Within r²SCAN+D3(BJ), Bi2Te3 (C2/m) is found to have a shortest distance from Bi to another atom of 2.941 Å.